Calculated properties

| Compound | Symmetry | Case | Functional | Density of states within about 0.4 eV of the Fermi level [states/eV per atom] |
|---|---|---|---|---|
| Ru$_2$Al$_3$ intermetallic | I4/mmm, no. 139 | Cd$_\text{Al}$ (next to 9 Al and 5 Ru), site fraction 1/27 | PBEsol | 0.354 |
| Cu$_3$Sn intermetallic | P6$_3$/mmc, no. 194 | Cu$_\text{Sn}^{×}$, 24-atom simulation cell | LDA | 0.289 |